{"compound": "potassium gadolinium bromide (K₃GdBr₆)", "space_group": "C2, No. 5", "method": "DFT-HSE06", "calculated Eg (direct) [eV]": 5.60}
{"compound": "Cu₃SI", "space_group": "P2₁, No. 4", "method": "DFT-HSE06", "calculated Eg (direct) [eV]": 1.90}
{"compound": "Sb₂TeSe₂", "space_group": "R3m, No. 160", "method": "DFT-HSE06", "calculated Eg (direct) [eV]": 0.65}
{"compound": "ZnAlAsS", "space_group": "Pca2₁, No. 29", "method": "DFT-r2SCAN", "calculated Eg (direct) [eV]": 2.59}
{"compound": "copper gold aluminum oxide (CuAuAl₂O₄)", "space_group": "P6̄m2, No. 187", "method": "DFT-HSE06", "calculated Eg (direct) [eV]": 2.83}
{"compound": "cubic PbZrO3", "space_group": "Pm-3m", "method": "DFT-HSE06", "calculated Eg (direct) [eV]": 3.48, "calculated energy gap including spin-orbit interaction [eV]": 3.10}
{"compound": "Ag2BeSiO4", "space_group": "Pca21", "method": "DFT-HSE06", "calculated Eg (direct) [eV]": 2.33, "calculated energy gap including spin-orbit interaction [eV]": 2.31, "mass per unit volume [g/cm³]": 5.87, "energy relative to the most stable decomposition products [meV per atom]": 33}
{"compound": "BaCdGeTe4", "space_group": "Ama2", "method": "DFT-HSE06", "calculated Eg (direct) [eV]": 1.33, "calculated energy gap including spin-orbit interaction [eV]": 1.06}
{"compound": "indium aluminum nitride (In₂AlN₃)", "space_group": "Cmc2₁, No. 36", "method": "r2SCANh", "calculated Eg (direct) [eV]": 2.02, "mass per unit volume [g/cm³]": 6.13, "energy relative to the most stable decomposition products [meV per atom]": 11}
{"compound": "LaBO₃", "space_group": "Pnma, No. 62", "method": "DFT-HSE06", "calculated Eg (direct) [eV]": 6.70, "calculated energy gap including spin-orbit interaction [eV]": 6.67, "mass per unit volume [g/cm³]": 5.31, "energy relative to the most stable decomposition products [meV per atom]": -62, "expt.": "LaBO3 (high-temperature monoclinic, P21/m): density 5.06 g/cm³ (directly measured density)"}
{"compound": "YAsTe", "space_group": "Pnma, No. 62", "method": "DFT-HSE06", "calculated Eg (direct) [eV]": 0.60, "calculated energy gap including spin-orbit interaction [eV]": 0.53}
{"compound": "gallium zirconium oxide (Ga₂ZrO₅)", "space_group": "Cmcm, No. 63", "method": "DFT-HSE06", "calculated Eg (direct) [eV]": 5.37}